Simulation summary

We ran r2SCAN on AgZn3 (P63/mmc) and found that its shear modulus μ is 43 GPa and its Young's modulus (Y) is 113 GPa.

When HgZn2Sb3 (P2_1/c) is calculated with r2SCAN, the shear modulus μ is 24 GPa and the Young's modulus (Y) is 62 GPa.

When K2LiVO4 (P2_1/c) is calculated with r2SCAN, the shear modulus μ is 11 GPa and the Young's modulus (Y) is 31 GPa.

We ran r2SCAN+rVV10 on Zn2Ru5Te12 (Pmn2_1) and found that its shear modulus μ is 60 GPa and its Young's modulus (Y) is 150 GPa.

We ran r2SCAN on TiTaB2 (I4_1md) and found that its shear modulus μ is 208 GPa and its Young's modulus (Y) is 493 GPa.

We ran r2SCAN+rVV10 on CsDyZnTe3 (Cmcm) and found that its shear modulus μ is 15 GPa and its Young's modulus (Y) is 37 GPa.

When Fe2Cr3O12 (P2_1/c) is calculated with r2SCAN, the shear modulus μ is 30 GPa and the Young's modulus (Y) is 66 GPa.

We ran r2SCAN+rVV10 on Tl2LaBr5 (Pnma) and found that its shear modulus μ is 11 GPa and its Young's modulus (Y) is 28 GPa.

We ran r2SCAN on YTc2 (Pnnm) and found that its shear modulus μ is 24 GPa and its Young's modulus (Y) is 68 GPa.

When BaN4 (I4/mmm) is calculated with PBEsol, the shear modulus μ is 12 GPa and the Young's modulus (Y) is 33 GPa.

We ran r2SCAN+U on Cs5NiO4 (Pbca) and found that its shear modulus μ is 7 GPa and its Young's modulus (Y) is 19 GPa.

We ran r2SCAN on Mn4AsTe2 (I4/mmm) and found that its shear modulus μ is 13 GPa and its Young's modulus (Y) is 31 GPa.

When GaAlP2 (I-42d) is calculated with r2SCAN, the shear modulus μ is 54 GPa and the Young's modulus (Y) is 136 GPa.

We ran r2SCAN+rVV10 on BeF2 (beryllium difluoride) (Cmc2_1) and found that its shear modulus μ is 16 GPa and its Young's modulus (Y) is 42 GPa.

We ran r2SCAN on NbAl5 (P-62c) and found that its shear modulus μ is 47 GPa and its Young's modulus (Y) is 124 GPa.

When Zn6Ga2Sb4Te5 (P21) is calculated with r2SCAN+rVV10, the shear modulus μ is 25 GPa and the Young's modulus (Y) is 65 GPa.

We ran r2SCAN on CaGe(BO3)2 (R-3) and found that its shear modulus μ is 75 GPa and its Young's modulus (Y) is 192 GPa.

When KBaYWO6 (P4_2/mmc) is calculated with r2SCAN+rVV10, the shear modulus μ is 87 GPa and the Young's modulus (Y) is 220 GPa.

When MgRh2TiO6 (Pc) is calculated with r2SCAN+U, the shear modulus μ is 87 GPa and the Young's modulus (Y) is 231 GPa.

When IrZn2 (Cmcm) is calculated with r2SCAN+rVV10, the shear modulus μ is 77 GPa and the Young's modulus (Y) is 203 GPa.

When NdSi3O (P-3m1) is calculated with r2SCAN+rVV10, the shear modulus μ is 64 GPa and the Young's modulus (Y) is 159 GPa.

When ordered W0.5Mo0.5O3 (P-1) is calculated with r2SCAN+U, the shear modulus μ is 43 GPa and the Young's modulus (Y) is 97 GPa.

When W2MoReC4 (Amm2) is calculated with r2SCAN, the shear modulus μ is 301 GPa and the Young's modulus (Y) is 724 GPa.

When Hf4CN3 (R-3m) is calculated with r2SCAN, the shear modulus μ is 179 GPa and the Young's modulus (Y) is 440 GPa.